Simulation summary

[LAK on r2SCAN geometries] low-density amorphous InGaZnO₄ (5.53 g/cm³), Ga atom (bonded to 4 O; 3.88 Å from the defect) at an O vacancy holding two H (charge 0; as two H on metals; the missing O was bonded to 1 In, 1 Ga and 1 Zn; nearest metals Zn at 2.6 Å, In at 2.6 Å, Ga at 2.7 Å, Zn at 2.9 Å and Zn at 3.2 Å) (remark: such values missed their lab check; a learned potential made the glass; the sign means little, as η is near 1): ⁷¹Ga C_Q = -16.9 MHz